Simulation summary

the gas-phase abstraction Zr(N(CH3)2)4 + CH3 → Zr(CH3NCH2)(N(CH3)2)3 + CH4 was studied in ωB97X-D3(BJ), where its r(C–H) of the reacting bond in the first reactant equals 1.10 Å, its BO_Mayer(C–H) of the reacting bond in reactant 1 equals 0.95, its Zr partial charge in the first reactant (Hirshfeld scheme) equals 0.67 e and its q(C) at the reaction center of reactant 1 (Hirshfeld) equals -0.07 e. the abstraction reaction GeH4 + CF3 → GeH3 + CHF3 in the gas phase was studied in ωB97X-D3(BJ), where its d(C–H) of the new bond in the second product equals 1.10 Å, its MBO of the newly formed C–H bond in product 2 equals 0.99 and its q_Hirshfeld(C) in product 2 equals 0.21 e. Within ωB97X-D3(BJ), gas-phase Ir(EtCp)(CO)_2 + NH2 ⟶ Ir(cyclo[C(CH2CH2)CHCHCHCH])(CO)2 + NH3 is found to have a r(C–H) of the reacting bond in the first reactant of 1.10 Å, a BO_Mayer(C–H) of the reacting bond in reactant 1 of 0.97, an Ir partial charge in the first reactant (Hirshfeld scheme) of 0.04 e and a q(C) at the reaction center of reactant 1 (Hirshfeld) of -0.12 e. Within ωB97X-D3(BJ), the reactant complex of the gas-phase abstraction Si(CH3)3(N(CH3)2) + Br → Si(CH3)3(N(CH2)(CH3)) + HBr (spin doublet) is found to have a C-H internuclear distance for the bond broken in going from reactants to products of 1.10 Å, a MBO of the C–H bond that breaks in the reaction of 0.95, a Br–H separation for the bond created by the reaction of 3.12 Å and a Mayer bond order of the new Br–H bond made by the reaction of 0.00.